Calculated properties

cubic Zr<sub>4</sub>Sb<sub>3</sub> [I-43d]; r2SCAN+rVV10; magnetic moment: 0.0 Bohr magnetons per atom
rhombohedral CaY [R-3m], (0001) surface; r²SCAN; surface energy γ: 0.6 J/m^2
monoclinic Ag<sub>2</sub>HgSiSeS<sub>3</sub> [Cm]; a search for surface states (r2SCAN) (remark: may differ on a face or cut of like energy); computed energy depth to which empty surface states extend into the bandgap: 0.00 eV; computed energy by which filled surface states extend into the bandgap: 0.01 eV; computed part of the energy gap E<sub>g</sub> taken up by surface states: 0.01 eV
Zr8Mo15O60(SO4) [Cm]; HSE; bandgap calculated with spin–orbit coupling (SOC): 4.41 eV
tetragonal AgIn<sub>2</sub>SbTe<sub>2</sub> [I-4m2]; r2SCAN+rVV10, for its lowest face; surface formation energy per unit area: 0.30 J/m^2; ionisation energy (IE) for this crystal face: 5.06 eV
tetragonal CuBe<sub>2</sub>GaTe<sub>4</sub> [I-4]; HSE; computed lowest direct bandgap: 1.84 eV
orthorhombic Na<sub>2</sub>NiVF<sub>7</sub> [Imma]; HSE; ΔH<sub>f</sub>: -3.0 eV atom⁻¹
tetragonal In<sub>2</sub>BiS [I4<sub>1</sub>/amd]; r2SCAN+rVV10; crystallographic density D<sub>x</sub>: 7.48 g/cm³; energy relative to competing phases: 79 meV per atom; crystal binding energy relative to isolated atoms: 3.02 eV atom⁻¹; density of states at the Fermi energy: 0.27 per eV per atom
orthorhombic W<sub>3</sub>CoB<sub>3</sub> [Cmcm]; r²SCAN; modulus of rigidity: 223 GPa; modulus of elasticity: 554 GPa
ilmenite-type zinc metagermanate; r²SCAN; average volume per atom: 10 Å³ per atom
Mg2Pd10H [Cmm2]; r²SCAN; crystallographic density D<sub>x</sub>: 8.75 g/cm³; energy relative to competing phases: 226 meV per atom; crystal binding energy relative to isolated atoms: 3.71 eV atom⁻¹; density of states at the Fermi energy: 0.87 per eV per atom
Tb5Cu2Bi [I4/mcm]; r²SCAN; crystallographic density D<sub>x</sub>: 9.12 g/cm³; energy relative to competing phases: 7 meV per atom; density of states at the Fermi energy: 0.86 per eV per atom
orthorhombic Sr<sub>2</sub>CuGeSi<sub>2</sub> [Fmmm]; GGA-PBEsol; incompressibility: 64 GPa
ZrPdGa2 [Pnma], (110) surface; r²SCAN; surface energy γ: 1.6 J/m^2
Zr3AuN [Cmcm], elements: metals; r²SCAN; lowest antisite pair formation energy: 3.95 eV
monoclinic Pb<sub>3</sub>TiO<sub>5</sub> [P2<sub>1</sub>]; r2SCAN (on a learned potential's structures, which DFT didn't relax again where its forces were small, with any size correction from that potential's own relaxations) (remark: here with no correction for the supercell's size); migration energy E<sub>m</sub> of Cu_i along the easiest route: 0.648 eV
monoclinic ordered Mg<sub>0.125</sub>Cd<sub>0.875</sub>O [Cm]; the study of doping limits (r2SCAN, against HSE06's band edges); E<sub>C</sub> − E<sub>F</sub> at the n-type doping limit: -2.09 eV; p-type pinning energy relative to the VBM: 0.41 eV
SrNi2Sb2 [I4/mmm], (105) surface, no spin; r2SCAN+rVV10; surface energy γ: 0.8 J/m^2
Nd3MnBi5 [P63/mcm]; r2SCAN+rVV10; incompressibility: 60 GPa
Pd2Cu13 [P-1]; r²SCAN; modulus of rigidity: 52 GPa; modulus of elasticity: 141 GPa
tetragonal HfIn [P4/mmm]; r²SCAN; crystallographic density D<sub>x</sub>: 11.41 g/cm³; energy relative to competing phases: -19 meV per atom; crystal binding energy relative to isolated atoms: 4.64 eV atom⁻¹; density of states at the Fermi energy: 0.53 per eV per atom
hexagonal NiSn [P6<sub>3</sub>/mmc], (11-23) surface, spin polarisation off; r²SCAN; vacuum work function: 4.5 eV
thortveitite-type manganese(II) diarsenate; a learned potential, on slabs that it relaxed and DFT didn't; Wulff-averaged surface energy from slabs optimized by a machine learning interatomic potential without DFT relaxation: 0.74 J/m^2; area fraction of the dominant facet family in the Wulff shape (MLIP-relaxed slabs, no DFT relaxation): 57 %; flatness of the equilibrium crystal shape from slabs relaxed with a machine-learning potential rather than DFT: 1.19; equilibrium morphology elongation (slabs optimised with an ML potential, not with DFT): 1.266; equilibrium morphology sphericity (slabs optimised by ML potential, not by DFT): 0.87
triclinic Sr<sub>3</sub>Ga<sub>4</sub>O<sub>9</sub> [P-1], chlorine interstitial; r2SCAN, against HSE06's band edges; acceptor ionisation energy (E<sub>A</sub> − E<sub>V</sub>): 1.74 eV; depth of the defect's deepest level from the nearer band edge: 1.74 eV
Ca2TiWO6 [P21/c], (100) surface; r2SCAN+U+rVV10; surface energy γ: 1.6 J/m^2
orthorhombic TmCuGa [Imm2], temperature: 1200; PET-OMat, by classical dynamics at 300 K; coefficient of linear thermal expansion (CLTE) at 300 K from MD simulations using a universal machine-learning potential: 16.4 ppm/°C
orthorhombic ZnIn<sub>2</sub>SnO<sub>6</sub> [Ibca]; G0W0 with the Bethe-Salpeter equation (from r2SCAN); computed optical energy gap from BSE on top of G0W0: 2.86 eV; G0W0-BSE energy of the first direct exciton: 2.86 eV; computed binding energy of the exciton associated with the optical gap: 0.18 eV
orthorhombic Cs<sub>3</sub>InAs<sub>2</sub> [Ibam]; r2SCAN+rVV10; modulus of rigidity: 9 GPa; modulus of elasticity: 22 GPa
tetragonal NiHf<sub>2</sub>N<sub>2</sub> [I4/mmm]; r²SCAN; modulus of rigidity: 152 GPa; modulus of elasticity: 382 GPa
tetragonal Zn<sub>2</sub>HfO<sub>4</sub> [P4<sub>1</sub>22]; HSE; computed lowest direct bandgap: 4.59 eV; crystallographic density D<sub>x</sub>: 7.50 g/cm³; energy relative to competing phases: 74 meV per atom
Bi3Cu4InW8O32 [P-1], (-211) surface; r²SCAN; surface energy γ: 0.5 J/m^2
orthorhombic Ti<sub>2</sub>AlSi<sub>3</sub> [Amm2], (111) surface; r2SCAN+rVV10; surface energy γ: 2.1 J/m^2